[r2SCAN+rVV10] K_Li at the 180° (11-20) DW in R3c-LiNbO3, Y wall, defect charge 0, fractional position (0.25, 0.25, 0.25) in the non-polar parent's rhombohedral cell, areal density one defect per 82 Å² (remark: not checked against measurements): domain-wall binding energy of the defect (positive = bound) = 0.128 eV, magnitude of the energy change of the defect from one domain to the other = 0.000 eV
[PBEsol on r2SCAN+rVV10 geometries] V_Al–O_N at the 180° (11-20) DW in w-AlN, inversion boundary with armchair geometry, one defect of charge -2 per 107 Å² of boundary, on sites (0.333, 0.667, 0) and (-0.333, 0.333, 0) of the nonpolar prototype cell (remark: not checked against measurements; uncorrected for its images' field, which can attract the wall): domain-wall binding energy of the defect (positive = bound) = 0.414 eV, magnitude of the energy change of the defect from one domain to the other = 0.000 eV
[LDA on r2SCAN+rVV10 geometries] F-doped 180° (100) domain wall (F on the O site) in the polar orthorhombic Pca2_1 phase of HfO2, with the tetragonal pattern reversed and the polar layers in register, charge +1, defect at (0.25, 0.75, 0.25) of the non-polar parent's cell, 3-fold O site, one defect per 51 Å² of wall (remark: not checked against measurements; the wall slides freely from some places; uncorrected for its images' field, which can attract the wall): domain-wall binding energy of the defect (positive = bound) = 0.274 eV
[r2SCAN on r2SCAN+rVV10 geometries] O-bonded H_i⁺ at the (11-20) 180° domain wall in w-ZnO, armchair IDB, q = +1, 116 Å² of boundary per defect (remark: not checked against measurements; the defect partly reverses its neighbours; uncorrected for its images' field, which can attract the wall): domain-wall binding energy of the defect (positive = bound) = 0.326 eV, magnitude of the energy change of the defect from one domain to the other = 0.000 eV
[LDA on r2SCAN+rVV10 geometries] La in place of Hf at the head-to-tail 90° domain wall on (011) in polar orthorhombic (Pca21) Hf0.5Zr0.5O2, a twin that exchanges b and c, by the operation (a,c,b), cations ordered in planes that alternate along a, charge -1, defect at (0, 0, 0) of the non-polar parent's cell, one defect per 75 Å² of wall (remark: not checked against measurements; the periodic cell distorts the wall's potential step; the wall slides freely from some places; uncorrected for its images' field, which can attract the wall): domain-wall binding energy of the defect (positive = bound) = 0.197 eV
[r2SCAN+rVV10] H_i⁺ bonded to O at the 180° domain boundary on the (100) plane in polar Pca2₁ ZrO2, with the tetragonal pattern reversed and the polar layers in register, charge +1, defect at (0.25, 0.75, 0.25) of the non-polar parent's cell, 3-fold O site, one defect per 51 Å² of wall (remark: not checked against measurements; uncorrected for its images' field, which can attract the wall): domain-wall binding energy of the defect (positive = bound) = 0.315 eV, magnitude of the energy change of the defect from one domain to the other = 0.002 eV
[r2SCAN+rVV10] Gd_Hf at the head-to-tail 90° (011) DW in o-HfO2 (Pca21), twin operation (a,c,b) swapping the b and c axes, q = -1, defect position (0, 0, 0) in the non-polar parent cell, wall area per defect 74 Å² (remark: not checked against measurements; the periodic cell distorts the wall's potential step; the wall slides freely from some places; uncorrected for its images' field, which can attract the wall): domain-wall binding energy of the defect (positive = bound) = 0.049 eV
[PBEsol on r2SCAN+rVV10 geometries] As_N substitutional defect at the 180° DW on (11-20) in wz-AlN, armchair IDB, q = 0, 107 Å² of boundary per defect (remark: not checked against measurements): domain-wall binding energy of the defect (positive = bound) = 0.029 eV, magnitude of the energy change of the defect from one domain to the other = 0.000 eV
[HSE06 on r2SCAN+rVV10 geometries] Ti_Al substitutional defect at the 180° DW on (10-10) in wz-AlN, IDB*-type inversion domain wall (zigzag), defect in the +1 charge state, areal defect density 1/93 Å⁻² (remark: not checked against measurements; uncorrected for its images' field, which can attract the wall): domain-wall binding energy of the defect (positive = bound) = 0.070 eV, magnitude of the energy change of the defect from one domain to the other = 0.000 eV
[HSE06 on r2SCAN+rVV10 geometries] O vacancy at the 180° domain wall on (010) in polar orthorhombic (Pca2₁) ZrO2, Pbca-type wall with reversed tetragonal displacements and in-register polar layers, defect of charge +2 at fractional coordinates (0.25, 0.25, 0.25) of the nonpolar parent, 4-fold oxygen site, wall area per defect 54 Å² (remark: not checked against measurements; uncorrected for its images' field, which can attract the wall): domain-wall binding energy of the defect (positive = bound) = 0.001 eV, magnitude of the energy change of the defect from one domain to the other = 0.002 eV
[LDA on r2SCAN+rVV10 geometries] N-doped 180° (010) domain wall (N on the O site) in the polar orthorhombic Pca2_1 phase of Hf0.5Zr0.5O2, with the tetragonal pattern reversed and the polar layers in register, which is locally Pbca, cations ordered in planes that alternate along c, at +1% biaxial strain across the polar axis, charge -1, defect at (0.25, 0.75, 0.25) of the non-polar parent's cell, 3-fold O site, one defect per 53 Å² of wall (remark: not checked against measurements; uncorrected for its images' field, which can attract the wall): domain-wall binding energy of the defect (positive = bound) = 0.051 eV, magnitude of the energy change of the defect from one domain to the other = 0.000 eV
[r2SCAN on r2SCAN+rVV10 geometries] N in place of O at the 180° domain wall on (11-20) in R3c LiNbO3, the Y wall, charge -1, defect at (0.625, 0.875, 0.25) of the non-polar parent's rhombohedral cell, one defect per 82 Å² of wall (remark: not checked against measurements; the two domains differ here, though by symmetry they shouldn't; uncorrected for its images' field, which can attract the wall): domain-wall binding energy of the defect (positive = bound) = -0.007 eV, magnitude of the energy change of the defect from one domain to the other = 0.034 eV